Computed values

## wurtzite AlN [P63mc], Li on Al's site, charge +1, spin 3/2, about C3v symmetry, nucleus: N with 3 Al at 1.89 to 1.92 Å and 1 Li at 2.09 Å, with the most spin, mean of 3 alike
DD-PBE0 on HSE06 geometries results
isotropic hyperfine parameter A_iso of ¹⁴N: 6.01 MHz
axial part b of the ¹⁴N hyperfine interaction (A∥ = a_iso + 2b): 11.2 MHz
¹⁴N quadrupole coupling constant e²qQ/h: 5.41 MHz
N↑ − N↓ in the atom's Voronoi cell: 0.718 electrons